First-principles data

With r2SCAN, we obtain for an extra Cl atom in amorphous MoN (mean over cells, most stable site half filled in equilibrium with ideal Cl2 gas) (remark: not checked against measurements; a site's energy may be too low, if the glass itself settled; a most stable site has a host atom moved to another place, and a lower one may have been missed; the glass itself settled at a site, which makes this unsure; a learned potential made the glass) a log10 of the gas pressure in bar (25 °C) of -21.7, a log10 of the gas pressure in bar (100 °C) of -15.5 and a log10 of the gas pressure in bar (400 °C) of -4.6.